Compound	Space group	Theory	Result
half-Heusler MnPtSn	F-43m	r2SCAN meta-GGA	modulus of rigidity 30.6 GPa; E-modulus 84.3 GPa; Poisson's coefficient ν 0.38; density 10.2 g cm⁻³; inverse volume compressibility 115 GPa; Ranganathan–Ostoja-Starzewski anisotropy index 0.07
LiCuPaS3	P21/m	r2SCAN shifted to the HSE06 gap	calculated blueshift of the absorption onset from the bandgap 0.02 eV; direct absorption edge (α = 10 μm⁻¹) 0.85 eV; optical absorption coefficient for vertical transitions at a wavelength of 589 nm 4.4 per μm; photovoltaic efficiency limit of a 0.5 μm film from direct optical transitions 25.3 %
Sr2AgAuSb2	P-6m2	r2SCAN+rVV10	ε_2^inter(3 eV) 12; ε_2^inter(5 eV) 6.1
MoP4	C2/c	r2SCAN meta-GGA	compression modulus 143 GPa
Fe2Ni3Rh4	C2/m	r2SCAN meta-GGA	Fe–Rh nearest-neighbor distance 2.54 Å; nearest-neighbour Ni–Ni distance 2.54 Å; Fe–Ni nearest-neighbor distance 2.55 Å
Ac3OsBr3	P21/m	r2SCAN+rVV10	occupation n_4p per Br atom 5.3; occupied Br 4p band centre relative to E_F -5.49 eV
CaAgNiF6	C2/c	r2SCAN+U shifted to the HSE06 gap	n_b(589 nm) 2.14; principal refractive index at 589 nm (20° from a) 2.26; 589 nm refractive index for polarization 20° off the c-axis 2.26
Ba2CrMoO6	I4/mmm	r2SCAN+U	m_e* (DOS) 6.1 m_0; N_C (300 K) 3.8e+20 cm^-3; energy offset of the next same-spin conduction band 0.00 eV; hole eff. mass 1.9 m_0; m*_DOS,h 3.1 m_0; effective DOS N_v (T = 300 K) 1.3e+20 cm^-3
Li15Ta16O48	R3	r2SCAN meta-GGA	avg. Bader charge (Li) 0.91 e; avg. Bader charge (Ta) 3.05 e; avg. Bader charge (O) -1.30 e
Y2CClF	P3m1	r2SCAN with spin–orbit coupling	r2SCAN band gap with spin-orbit coupling 1.54 eV
BaNi8P4	I4/m	r2SCAN meta-GGA	L* 76; CIE a* 2; b* (CIELAB color) 2; C* 3
MnNi12Ga3	P4/mmm	r2SCAN meta-GGA	ρλ along the worst axis 19.1 ×10⁻¹⁶ Ω m²; spin polarization of the current 32 %
La3Pt2Sn4	C2/m	r2SCAN meta-GGA	ε_2^inter(3 eV) 11; ε_2^inter(5 eV) 9.2
NpSiH	Cmcm	r2SCAN meta-GGA	calculated SOC-corrected band gap 0.00 eV
RhAg7	Fm-3m	r2SCAN meta-GGA	atomic volume 17 Å³ per atom
LaRuPdSi2	I-4m2	r2SCAN meta-GGA	ε_2^inter(3 eV) 10; ε_2^inter(5 eV) 7.7